Computed values

Crystal	System	Method	Remark	ICOHP(Br-Mg), mean for added Br bonded to 2 Mg [eV]	Average covalent bond order ICOBI between Br and Mg for newly added Br bonded to 2 Mg
initially bare MgO(100), after replacing 0.7 O per nm² by 2 Br each	1.41 nm² cell	r2SCAN+rVV10	from a provisional projection	-1.04	0.16